Simulation summary

r2SCAN with HSE06 band edges run on Sn4Zn3BaO12 (Im-3), tin-site chromium finished: charge-state transition level (2+/+) referenced to the VBM = 1.17 eV, charge-state transition level (2+/+) under the CBM = 1.79 eV, charge-state transition level (+/0) referenced to the VBM = 1.42 eV, charge-state transition level (+/0) under the CBM = 1.54 eV, charge-state transition level (0/-) referenced to the VBM = 2.05 eV, charge-state transition level (0/-) under the CBM = 0.90 eV
r2SCAN+rVV10 run on CuTeSe (Pnma) finished: E_exf = 34.5 meV Å⁻², exfoliation energy = 109 meV atom⁻¹, N(E_F) of the monolayer = 0.47 per eV per atom, monolayer WF = 4.61 eV, geometric thickness of one layer (without vdW radii) = 4.98 Å